Simulation summary

When HgP (space group R-3m) is calculated with r2SCAN, the volume per atom is 24.2 Å³/atom.
When the (11-3) facet of strontium iron oxide (Sr3FeO6) (space group P2_1/c) is calculated with r2SCAN, the surface energy per unit area is 0.45 J/m².
When marcasite-type OsP2 is calculated with derived from DFT (r2SCAN), the r2SCAN mean-field band gap underlying one-shot GW is 0.93 eV.
When intermetallic TbAgGa2(210) (space group Pnma) is calculated with r2SCAN, the electron work function is 4.04 eV.